First-principles data

Ta2Fe3Rh (space group P63/mmc) was studied in DFT-r2SCAN, where its field gradient Vzz (Rh) equals 1.60 ×10²¹ V/m² and its field gradient's asymmetry (Rh) equals 0.00.